Simulation summary

1. second transition state of Si-O bond rupture in the wet etching of SiO2 by aqueous HF2⁻ (cluster model Si(OSiH3)F2-OSiH3), 3 further explicit waters, etchant at 1 mol/L, associative path; at this point: Si-F forms and 3 H transfers: ωB97M-V/SMD//B3LYP-D4 Si-O WBO (bond to leaving group) 0.62, charge of the central Si in Knizia's intrinsic atomic orbital scheme 1.95 e, intrinsic atomic orbital (IAO) charge of the departing oxygen -1.03 e, Si-F Wiberg bond order (forming bond) 0.21
2. second transition state in the aqueous cleavage of the Si-O bond of SiF-O at a corner of the cage Si4O6, whose other corners bear H (a cluster model of SiO2) by acid hydrolysis with H3O⁺, 3 further explicit waters, etchant at 1 mol/L, associative path; at this point: Si-O forms and H transfer: ωB97M-V/SMD//B3LYP-D4 Si-O WBO (bond to leaving group) 0.59, charge of the central Si in Knizia's intrinsic atomic orbital scheme 1.93 e, intrinsic atomic orbital (IAO) charge of the departing oxygen -1.00 e, Si-O Wiberg bond order (forming bond) 0.04